Computed values

| Formula | System | Method | Remark | Transition level above valence band of bixbyite In2O3 (+2/+1) [eV] |
|---|---|---|---|---|
| Sn on In's site with added H near the interface of amorphous Al2O3 on bixbyite In2O3(001) | 0.9 Å into the bixbyite In2O3 from interface 1 | HISS | one site in one model; one charge is only metastable; the passivant doesn't stay bonded at the defect; its depth differs with its charge; the same calculation in HSE06 missed its lab check | 6.24 |